We ran RPBE on rescaled r2SCAN geometries on TaC (space group Fm-3m) (remark: not checked against measurements) and found that its bulk ballistic conductance per unit area along [011] at 300 K is 1.06 ×10¹⁵ S/m².

When TaN (space group Fm-3m) is calculated with r²SCAN (remark: not checked against measurements), the bulk ballistic conductance per unit area along [111] at 300 K is 1.69 ×10¹⁵ S/m².

We ran RPBE on rescaled r2SCAN geometries on cubic ScAl intermetallic (space group Pm-3m) (remark: not checked against measurements) and found that its bulk ballistic conductance per unit area along [100] at 300 K is 0.379 ×10¹⁵ S/m².

We ran RPBE on rescaled r2SCAN geometries on cubic OsAl intermetallic (space group Pm-3m) (remark: not checked against measurements) and found that its bulk ballistic conductance per unit area along [111] at 300 K is 1.35 ×10¹⁵ S/m².

When cubic PtAl$_2$ intermetallic (space group Fm-3m) is calculated with PBEsol on rescaled r2SCAN geometries (remark: not checked against measurements), the bulk ballistic conductance per unit area along [100] at 300 K is 0.922 ×10¹⁵ S/m².

We ran RPBE on rescaled r2SCAN geometries on Nb3Al (space group Pm-3n) (remark: not checked against measurements) and found that its bulk ballistic conductance per unit area along [010] at 300 K is 0.961 ×10¹⁵ S/m².